DFT-HSE06 gives neutral $\mathrm{v_{Sc}}$ in ScFeSi (P4/nmm) (24 atoms per supercell, pure elements as reference) (remark: doubtful: it includes the strain energy of another functional's geometry) a formation energy of 3.75 eV.
MS-PBEl predicts that a neutral Sn vacancy (site 4 of 4) in MgCdSn4O6 (Cm) (36-atom cell, from the pure elements) (remark: doubtful: it includes the strain energy of another functional's geometry) has a formation energy of 1.94 eV.
DFT (LDA) predicts that neutral $\mathrm{H_{i}}$ in TaW$_{3}$S$_{3}$Se$_{5}$ (P3m1) (36 atoms per supercell, pure elements as reference) (remark: doubtful: it includes the strain energy of another functional's geometry) has a formation energy of -1.17 eV.
DFT-HSE06 predicts that neutral $\mathrm{As_{Rh}}$ (12-fold site) in SrRh$_{6}$GeAs$_{3}$ (P-6m2) (33 atoms per supercell, pure elements as reference) (remark: doubtful: it includes the strain energy of another functional's geometry) has a formation energy of 2.44 eV.
DFT-r2SCAN predicts that neutral $\mathrm{Sc_{Ga}}$ (next to 2 Co, 7 Ga and 2 Sc) in Sc$_{2}$CoNiGa$_{10}$ (P4/mmm) (28 atoms per supercell, pure elements as reference) has a formation energy of -0.03 eV.
SevenNet-0 (machine-learned potential) predicts that neutral $\mathrm{Zn_{Mg}}$ in MgCdZnO$_{3}$ (P-4m2) (48 atoms per supercell, pure elements as reference) has a formation energy of 2.39 eV.
TM predicts that a neutral Ta vacancy in Ca2TaPt3Si4 (P-4m2) (40-atom cell, from the pure elements) (remark: doubtful: it includes the strain energy of another functional's geometry) has a formation energy of 1.86 eV.
DFT-r2SCAN gives neutral $\mathrm{v_{C}}$ (site 1 of 2) in TaNb$_{2}$CN$_{2}$ (P3m1) (48 atoms per supercell, pure elements as reference) a formation energy of 1.81 eV.